O vacancy with added NH near the interface of Si4O5N2 on Si(001), 0.3 Å deep in a-Si4O5N2, measured from interface 1 | HISS (remark: one site in one model; one charge is only metastable; the passivant doesn't stay bonded at the defect; the same calculation in HSE06 missed its lab check) | 0/-1 CTL with respect to the VBM of Si: 4.21 eV
interstitial H near the interface of HfO2/SiO2 on Si(110), 1.7 Å into the amorphous HfO2 from interface 3, the second interface of SiO2 with HfO2, bonded to 1 O at charge +1, bonded to 2 Hf at charge -1 | HSE (remark: one site in one model; one charge is only metastable; this method missed its lab check) | 0/-1 CTL with respect to the VBM of Si: -0.66 eV | depth of the (0/-1) transition level below the Si conduction band edge: 1.79 eV | (0/-1) charge transition level above the VBM of amorphous HfO2: 1.98 eV | CTL (0/-1) depth below the a-HfO2 CBM: 3.58 eV | (0/-1) charge transition level above the VBM of amorphous SiO2: 2.58 eV | CTL (0/-1) depth below the a-SiO2 CBM: 4.89 eV
Si dangling bond (backed by three O) near the interface of SiO2 on Si(001) under 1.5% biaxial compression, 3.3 Å deep in a-SiO2, measured from interface 2 | HISS (remark: one site in one model; the same calculation in HSE06 missed its lab check) | +1/0 CTL with respect to the VBM of Si: 0.19 eV
a Si vacancy near the interface of HfO2 on Si(001), 3.1 Å into the Si from interface 1, the upper (001) face of Si against HfO2, at a site bonded to 4 Si | HSE (remark: one site in one model; a metastable level; this method missed its lab check) | -1/-2 CTL with respect to the VBM of Si: 0.94 eV | depth of the (-1/-2) transition level below the Si conduction band edge: 0.19 eV | (-1/-2) charge transition level above the VBM of amorphous HfO2: 3.15 eV | CTL (-1/-2) depth below the a-HfO2 CBM: 2.41 eV
two-Si-backed N dangling-bond trap near the Si3N4-on-Si(001) interface, 4.4 Å deep in a-Si3N4, measured from interface 1 | HISS (remark: one site in one model; the glass itself may hold the carrier; the same calculation in HSE06 missed its lab check) | 0/-1 CTL with respect to the VBM of Si: 0.10 eV
H_i near the interfaces of Hf0.5Zr0.5O2 with a SiO2 interlayer on Si(001), 6.5 Å into Si from interface 1, upper Si(001)/SiO2 interface, 2 Si bonds at q = +1, 1 Si bonds at q = -1 | r²SCAN (remark: one site in one model; its depth differs with its charge; the same calculation in HSE06 missed its lab check) | +1/-1 CTL with respect to the VBM of Si: 0.56 eV
a Si dangling bond (backed by three Si) with N in place of the Si near the interface of Al2O3 on Si(001), 0.9 Å into the Si from interface 1, the upper (001) face of Si against Al2O3 | HISS (remark: one site in one model; one charge is only metastable; the same calculation in HSE06 missed its lab check) | 0/-1 CTL with respect to the VBM of Si: 1.97 eV | 0/-2 CTL with respect to the VBM of Si: 1.78 eV | -1/-2 CTL with respect to the VBM of Si: 1.58 eV
near-interface Si dangling bond with three Si neighbours in ZrO2/SiO2/Si(001), d = 0.7 Å into Si, interface 4: lower Si(001)/SiO2 | HSE (remark: one site in one model; one charge is only metastable; this method failed its lab check) | +1/0 CTL with respect to the VBM of Si: -0.06 eV | depth of the (+1/0) transition level below the Si conduction band edge: 1.19 eV | (+1/0) charge transition level above the VBM of amorphous ZrO2: 3.23 eV | CTL (+1/0) depth below the a-ZrO2 CBM: 1.83 eV | (+1/0) charge transition level above the VBM of amorphous SiO2: 3.70 eV | CTL (+1/0) depth below the a-SiO2 CBM: 3.77 eV